Task: estimate the PBEsol result for Si: the Si(001) surface with 1 N and 1 H added, and 3 Si removed, structure f1a965.
Answer: E − E<sub>initial</sub> -0.41 eV